First-principles data

| formula | space group | method | elastic constant (C11) [GPa] | elastic constant (C12) [GPa] | elastic constant (C13) [GPa] | elastic constant (C22) [GPa] | elastic constant (C23) [GPa] | elastic constant (C33) [GPa] |
|---|---|---|---|---|---|---|---|---|
| Co2Rh | Cm | r2SCAN | 370 | 155 | 168 | 332 | 179 | 345 |